Crystal, System, Method, Remark, Reaction barrier measured from the adsorbed reactant [eV]
the reaction MoO2Br2* → MoOBr2* + O* on Mo(110) precovered with 7.1 NH per nm², 1.12 nm² cell, RPBE//rev-vdW-DF2, "the layer rearranges into a higher form than its reference, and a lower one may exist; the layer has a lower arrangement that the search missed; the search may have missed a lower arrangement of the layer", 0.54